Computed values

[r²SCAN] La2Cu3Al (space group P63/mmc): electrons per atom (filled shells, La 5d) = 2.5, band centre from the Fermi level (filled shells, La 5d) = -2.08 eV, electrons per atom (filled shells, La 4f) = 0.2, band centre from the Fermi level (filled shells, La 4f) = -1.53 eV, electrons per atom (filled shells, Cu 3d) = 9.7, band centre from the Fermi level (filled shells, Cu 3d) = -3.09 eV